Computed values

Within rigid-ion Morse (force field), the (110) surface of ZnO (F-43m) (6.5 Å film) is found to have a surface energy per unit area of 1.29 J/m^2.
Within GFN1-xTB (tight binding), trigonal Al₅GaAs₆ (P31m, No. 157) is found to have a bulk modulus of 65 GPa.
A (010) film of FeSb2 (about 13 Å thick) was studied in DFT-PBEsol (remark: doubtful), where its electronic density of states near the Fermi level (within about 0.2 eV) equals 0.701 states/eV per atom.
Within DFT-PBE, tetragonal BaTi₂As₂O (P4/mmm, No. 123) is found to have an electronic density of states near the Fermi level (within about 0.4 eV) of 0.587 states/eV per atom.
A (0001) film of Ru (about 9 Å thick, with Mo for the outermost Ru) was studied in DFT-PBE, where its electronic density of states near the Fermi level (within about 0.2 eV) equals 0.917 states/eV per atom.
Within DFT-PBEsol, the (11-20) surface of In2PSb (R3m) (4.4 Å film) is found to have an average distance from each atom to its closest neighbor of 2.568 angstrom, a slab thickness d between the centres of the outermost atoms of 3.164 angstrom and a closest atom–atom distance of 2.490 angstrom.
zinc-blende aluminum phosphide was studied in DFT (LDA), where its longitudinal sound velocity vl (polycrystalline) equals 7.990 km/s, its vt (polycrystal) equals 4.440 km/s and its elastic-constant Debye temperature TD equals 540.9 K. When it is measured, the Debye temperature is 687 K (300 K).
orthorhombic barium zinc oxysulfide(100) surface (Cmcm, No. 63) (film 9.8 angstroms in thickness) was studied in DFT-PBEsol, where its electron affinity χ equals 2.55 eV.
hexagonal CuAl₂SiN₄(11-20) surface (P-6m2, No. 187) (film 4.7 angstroms in thickness) was studied in DFT-PBE, where its computed Eg equals 0.00 eV.
Within DFT-PBE, a neutral W vacancy in a sheet of WSe2 (36-atom cell) is found to have a WF of 4.85 eV.
Within CHGNet 0.3.0 (machine-learned potential), hexagonal Mn₃Sn(0001) surface (P6₃/mmc, No. 194) (film 8.6 angstroms in thickness) is found to have a surface energy per unit area of 1.15 J/m^2.
Within rev-vdW-DF2, a neutral selenium vacancy defect (site 1 of 4) in trigonal TaMo₃S₄Se₄ (P3m1, No. 156) (simulation box of 36 atoms) is found to have a mean outward relaxation of the nearest neighbours around the defect of -0.013 angstrom and a maximum host-atom displacement of 0.049 angstrom.
Within DFT-PBEsol, magnesium incorporated on the sodium sublattice in monoclinic NaCaHSiO₄ (P2₁, No. 4) (1 out of 4) is found to have an a-axis length of 5.445 angstrom, a unit-cell parameter b of 6.993 angstrom, a unit-cell parameter c of 5.461 angstrom, a mean dopant–neighbour distance over the 6 closest atoms of 2.301 angstrom and a volumetric strain based on volume per atom of 0.534 %.
Within DFT-PBEsol, tetragonal LiLaInGa₅ (P4/mmm, No. 123) is found to have an a-axis length of 4.322 angstrom, a unit-cell parameter c of 8.419 angstrom, a volumetric mass density of 6.432 g cm⁻³, an average distance from each atom to its closest neighbor of 2.954 angstrom, an average distance from In to its 12 nearest neighbors of 2.965 angstrom and an average distance from Ga to its 12 nearest neighbors of 3.044 angstrom.
Within PET-OMAD-S (machine-learned potential), tetragonal ordered ZrSiSe₀.₅S₀.₅ (P4mm, No. 99) is found to have a bulk modulus of 118 GPa.
rhombohedral Ti₂CN(11-20) surface (R-3m, No. 166) (film 4.5 angstroms in thickness) was studied in DFT-r2SCAN, where its WF equals 3.85 eV.
Within DFT-r2SCAN, cubic ordered Cs₀.₂₅Rb₀.₇₅(110) surface (Fm-3m, No. 225) (film 12.0 angstroms in thickness) (remark: doubtful: it includes the strain energy of another functional's geometry) is found to have a surface energy per unit area of 0.08 J/m^2.
tetragonal ordered Mg₀.₇₅Zn₀.₂₅O (P4/mmm, No. 123) was studied in PBE+D3(BJ) (remark: doubtful: it includes the strain energy of another functional's geometry), where its ΔHf equals -2.39 eV per atom.
LiCdSn (P63/mmc) was studied in DFT-PBE, where its electronic density of states near the Fermi level (within about 0.4 eV) equals 0.370 states/eV per atom.
orthorhombic BaAg₂TiSe₄(001) surface (I222, No. 23) (film 8.4 angstroms in thickness) was studied in DFT (LDA) (remark: doubtful: it includes the strain energy of another functional's geometry), where its surface energy per unit area equals 0.43 J/m^2.
Within r²SCAN+D3(BJ)-ATM, a neutral antimony vacancy defect (next to 1 Al, 2 Ga and 1 In) in triclinic ordered In₀.₅Ga₀.₂₅Al₀.₂₅Sb (P1, No. 1) (32-atom simulation cell, with respect to the elemental phases) (remark: doubtful: it includes the strain energy of another functional's geometry) is found to have an energy of formation of 3.21 eV.
rhombohedral ordered Sr₀.₅Ca₀.₅S₀.₅Te₀.₅(11-20) surface (R3m, No. 160) (film 8.8 angstroms in thickness) was studied in DFT-PBE, where its electron affinity χ equals 2.37 eV.
A neutral O vacancy (next to 6 Mg) in MgZnO2 (R-3m) (32-atom cell, from the pure elements) was studied in DFT-PBE, where its energy of formation equals 6.57 eV.
Within PBE0@PBE, orthorhombic Na₂LiGaAs₂ (Cmce, No. 64) is found to have a computed minimum direct energy gap of 1.940 eV.